crystal & symmetry & case & theory & remark & density of states within about 0.4 eV of the Fermi level [states/eV per atom] \\
\hline
TiMo$_{3}$Ga$_{2}$C$_{2}$ & No. 156 & - & mBEEF & - & 0.467 \\
Mg4IrNiIn2 & P-6m2 & - & HISS & - & 0.391 \\
InTe & Fm-3m & Sb substituting for In, 6.25% Sb & r2SCAN-L & doubtful: the k-mesh, or the interpolation on it, may be too coarse & 0.460 \\
Ti$_{5}$Cu$_{3}$ & No. 123 & - & DFT (PBEsol) & - & 0.915 \\